When the reaction NH3* → NH2* + H* on Mo(110) precovered with 1.7 C6H6 per nm² (1.75 nm² cell) is calculated with optB88-vdW//rev-vdW-DF2 (remark: the same calculation in rev-vdW-DF2 missed its lab check on clean surfaces' barriers), the energy barrier for the surface reaction from the adsorbed initial state is 0.70 eV and the reverse reaction barrier with respect to separately adsorbed products is 1.72 eV.

When MoCl5 adsorbed on a full inhibitor layer of hexafluoroacetylacetone (enol) (bound by Hhfac → C5HO2F6* + ½ H2; 2.0 per nm²), less one molecule per cell, on clean W(110) (simulation cell cross-section 1.48 nm²) is calculated with r²SCAN+rVV10 (remark: not checked against measurements), the molecular adsorption energy (negative if bound) is -5.75 eV.